{"formula": "trigonal Mg₂CdPAs", "sg": "P3m1", "case": "in the Mg₂ZnPAs lattice", "xc": "PBE", "mean nearest-neighbour distance [angstrom]": 2.619, "average Cd-site bond length (4 nearest neighbors) [angstrom]": 2.633}
{"formula": "triclinic ordered In₀.₅Al₀.₅As₀.₇₅P₀.₂₅", "sg": "P1", "xc": "PET-OMat-S (machine-learned potential)", "average volume per atom [Å^3/atom]": 25.6}